First-principles data

formula, space group, system, theory, remark, calculated energy gap [eV], measured
Li2BiNbO6, R-3, "(11-20) surface, 5.3 Å film", HSE06@PBE, -, 2.56, -
TiSiGe, C2/m, -, r²SCAN, -, 0.00, -
monoclinic InSb₃Te₆, Cm, "two-dimensional crystal, 1L", r2SCAN+D3(BJ), -, 0.37, -
SnSiTe, P4/nmm, -, r2SCAN+rVV10, -, 0.00, -
tetragonal Hf₂SnSiO₈, I4̄m2, -, HSE06@PBE, -, 5.13, -
rhombohedral ScZnInO₄, R3m, "(112̄0) facet, thickness t = 8.5 Å", HSE06, -, 3.44, -
MgZnSe2, P63mc, "(10-10) surface, 7.2 Å film", PBE0@PBE, -, 3.49, -
monoclinic ZrS₂, P2₁/c, "(010) facet, thickness t = 12.7 Å", PBE0@PBE, -, 2.39, "bulk ZrS2 (C6, P-3m1): band gap 1.68 eV (indirect)"
B2AsSb, R3m, -, HSE06@PBE, -, 1.24, -
monoclinic YScCl₂, P2/m, "two-dimensional crystal, 2 monolayers", LDA, -, 0.00, -
α-SnS, Pnma, "(010) facet, thickness t = 10.1 Å", HSE06, -, 1.38, "bulk SnS (orthorhombic, Pnma): band gap 1.08 eV (single crystal, 300 K, indirect, optical absorption)"
cubic YPb₃, Pm3̄m, "(111) facet, thickness t = 17.0 Å", PBE, -, 0.00, "bulk YPb3 (L1_2, Pm-3m): band gap 0 eV (a metal, no gap)"
monoclinic RuMoIr₂Si₈, P2/m, -, PW91, -, 0.00, -
trigonal YScAlN₃, P3m1, -, PBEsol, -, 0.22, -
trigonal Cd₂PCl, P3m1, -, PBEsol+D3, -, 0.00, -
monoclinic TiSnO₄, P2₁/c, -, GW (G₀W₀@PBE), -, 3.22, -
orthorhombic CsRbO₂, Imm2, "(100) facet, thickness t = 8.4 Å", r²SCAN, -, 1.42, -
monoclinic In₃GaSe₄, Pm, -, optB88-vdW, doubtful: the gap is so narrow that the bands may be crossed or inverted, 0.09, -
HgReO3, Pm-3m, -, r²SCAN, -, 0.00, -
PdNi2, Immm, "(100) surface, 6.6 Å film", PBE, -, 0.00, -
orthorhombic Y₃Ag₂AuMg₃, Amm2, -, r²SCAN, -, 0.00, -
orthorhombic CdInGaS₄, Ama2, -, r2SCAN+D3(BJ), -, 1.67, "CdInGaS4 (phase not stated): band gap 2.58 eV (single crystal, 20 K, indirect, optical absorption edge)"
rocksalt MgO, -, "(001) facet, thickness t = 10.5 Å", HSE06@PBE, -, 5.20, bulk MgO (Fm-3m): band gap 7.7 eV (approximate)
zinc-blende AlP, F-43m, "(110) surface, 9.7 Å film", HSE06, -, 1.70, "bulk AlP (F-43m): band gap 2.45 eV (300 K, indirect)"